Calculated properties

Formula & Space group & Theory & Result \\
\hline
PmSmHo2N4 & P2/m & DFT (r2SCAN) & electron mass (at 15° from [101]) 0.17 m_e; electron mass (across that direction) 0.16 m_e \\
tetragonal Zr4RhPd & P4/mcc, #124 & DFT (r2SCAN) & nearest neighbours (Pd–Pd) 2.76 Å; nearest neighbours (Rh–Rh) 2.76 Å; nearest neighbours (Zr–Rh) 2.79 Å \\
C13H14ClNO2S2 & P21 & r2SCAN+rVV10 & volume 10.8 Å³/atom \\
rhombohedral MoTeO6 & R-3, #148 & hybrid DFT (HSE06) & theoretical band gap 2.88 eV \\
monoclinic HfZn2Al5 & C2/m, #12 & DFT (r2SCAN) & states at the Fermi level per eV per atom of its element (Hf 5d) 0.57; states at the Fermi level per eV per atom of its element (Zn 3d) 0.013; states at the Fermi level per eV per atom of its element (Al 3p) 0.21 \\
trigonal RhPtSb2 & P-3m1, #164 & DFT (r2SCAN) & permittivity at 633 nm (ε1) -9.1; permittivity at 633 nm (ε2) 16 \\
HfRh6Al5 & Cmmm & DFT (r2SCAN) & mean interband ε2 from 800 to 2500 nm 26 \\
Cs2SiSe2S & C2/m & r2SCAN+rVV10 & mean Bader basin volume (Cs) 39.7 Å³; mean Bader basin volume (Si) 7.5 Å³; mean Bader basin volume (Se) 44.4 Å³; mean Bader basin volume (S) 34.8 Å³ \\
Sr4SeS3 & Pm-3m & r2SCAN + spin-orbit coupling & valence split off energy 0.19 eV; valence spin splitting 0.00 meV; valence spin splitting coefficient α 0.00 eV Å; conduction split off energy 0.001 eV; conduction spin splitting 0.00 meV \\
TiV5Pd2 & P-4m2 & DFT (r2SCAN) & wavelength (dip in reflectance) 390 nm; reflectance (dip in reflectance) 52 % \\
Ca3Au8Si3 & C2/m & DFT (r2SCAN) & volume 19.4 Å³/atom \\
hexagonal Zr2PN & P6_3/mmc, #194 & DFT (r2SCAN) & mean Bader basin volume (Zr) 12.7 Å³; mean Bader basin volume (P) 21.9 Å³; mean Bader basin volume (N) 13.3 Å³ \\
Pd6Au2Zn & C2/m & DFT (r2SCAN) & shear modulus 46.2 GPa; Young's modulus 127 GPa; Poisson ratio 0.38; density 13.2 g/cm³; hydrostatic bulk modulus 172 GPa; universal anisotropy index 1.4 \\
LiMg2MnO4 & I-4m2 & hybrid DFT (HSE06) & sizes of the largest moments within atomic spheres (Mn) 3.38 μB \\
monoclinic C2H5N4Cl & P2_1, #4 & r2SCAN+rVV10 & hole mass (at 9° from [10−1]) 4.7 m_e; hole mass (along b) 11 m_e; hole mass (at 24° from the normal to the bc plane) 19 m_e \\
hexagonal BaIr4Ga6 & P-6m2, #187 & DFT (r2SCAN) & states at the Fermi level 0.41 per eV per atom \\